With r2SCAN+rVV10, we obtain for the (010) face of CdGaSbTe [Pmn2₁, orthorhombic] (against: TiO2) an ionization energy (IE) calculated with a semilocal XC functional of 4.74 eV and an electron affinity (semilocal DFT) of 3.86 eV.

Calculations on Ni24Ge8C [P4/mmm] (no spin) with r²SCAN yield an enthalpy of formation of -0.14 eV atom⁻¹.

With r²SCAN, we obtain for the (111̄) face of LaWBO₆ [P2₁, monoclinic] an E_surf of 0.78 J m⁻².

With HSE06, we obtain for ZrS3 [P21/m] a computed E_gap of 1.93 eV. Experimentally, it has an optical gap of 2.08 eV (ZrSe3 type, single crystal, indirect exciton gap, E perpendicular to b, optical absorption).

With an optimally tuned hybrid (PBE-based), we obtain for Cs₂CaF₄ [I4/mmm, tetragonal] a tuned fraction of short-range exact exchange of 42.7 % and a quadratic spread of the Wannier function used to tune the functional of 1.33 Å².

With r²SCAN, we obtain for FeGa₃ [P4₂/mnm, tetragonal] a computed E_gap of 0.61 eV.

With r2SCAN+rVV10, we obtain for the (011̄5) face of CaSn₃Te₄ [R3̄m, rhombohedral] an E_surf of 0.38 J m⁻².

With r2SCAN+D4, we obtain for Tm3N2 [P-3m1] an interlayer sliding barrier of 11.45 meV/Å² and a sliding energy barrier (higher value if there are two interlayer gaps) of 11.45 meV/Å².

Calculations on Sr₁₅NiGe₁₆O₄₈ [Imm2, orthorhombic] with r2SCANh yield a computed E_gap of 2.11 eV.

With r²SCAN, we obtain for CuGa3P2Se2 [P-4m2] an ε_elec from r2SCAN of 9.42.

Calculations on the (0001) face of MnAl₂Si [P6₃/mmc, hexagonal] with r²SCAN yield an E_surf of 1.57 J m⁻².

With r2SCAN+rVV10, we obtain for Ag2MgSiS4 [I-42m] (remark: with most of the surface rearranged) an equilibrium crystal shape (ECS) elongation of 1, a degree of flatness of the equilibrium particle shape of 1.12, an area fraction of the dominant facet family in the Wulff shape of 41 %, an area-weighted mean surface energy from the Wulff construction of 0.62 J m⁻², an energy of formation of a 5 nm nanocrystal of -0.645 eV atom⁻¹ and a sphericity of the Wulff shape of 0.95.

Calculations on Hf7ZrO16 [I-4m2] with r²SCAN yield an equilibrium crystal shape (ECS) elongation of 1, a degree of flatness of the equilibrium particle shape of 1.15, an area fraction of the dominant facet family in the Wulff shape of 72 %, an area-weighted mean surface energy from the Wulff construction of 1.423 J m⁻², an energy of formation of a 5 nm nanocrystal of -3.619 eV atom⁻¹ and a sphericity of the Wulff shape of 0.91.

With a calculation of effective masses (r2SCAN on HSE06's structure, without spin-orbit coupling), we obtain for CaAl₂SiN₄ [I4̄2m, tetragonal] an energy separation between the CBM and the opposite-spin conduction band edge of 0.00 eV, an energy of the next band above the CBM at the same k-point, relative to the CBM of 0.40 eV, a closest approach in energy of the top valence band to the next lower band around the VBM of 0.29 eV, a lowest hole effective mass in any crystal direction of 2.52 m_e, a hole effective mass in the heaviest direction of 2.55 m_e and an energy separation between the VBM and the opposite-spin valence band edge of 0.00 eV.

Calculations on Y3Si5 [Fdd2] with r²SCAN yield an equilibrium crystal shape (ECS) elongation of 1.01, a degree of flatness of the equilibrium particle shape of 1.13, an area fraction of the dominant facet family in the Wulff shape of 30 %, an area-weighted mean surface energy from the Wulff construction of 1.07 J m⁻², an energy of formation of a 5 nm nanocrystal of -0.548 eV atom⁻¹ and a sphericity of the Wulff shape of 0.95.

With r2SCAN+rVV10, we obtain for the (311̄) face of Ba₂Cu₂Cd₂S₅ [C2/m, monoclinic] an E_surf of 0.62 J m⁻².